MoLaO4 (space group No. 88) was studied in HSE06, where its theoretical band-gap energy equals 1.7 eV.